Crystal  Symmetry  Case  Functional  Remark  Total spin population on the Hf atoms [electrons]  Total spin population on the Ir atoms [electrons]  Total spin population on the O atoms [electrons]
monoclinic HfO2  P21/c  interstitial Ir, charge 0, spin 1/2, about C1 symmetry  r²SCAN on HSE06 geometries  this charge is never the stable one  0.09  0.55  0.36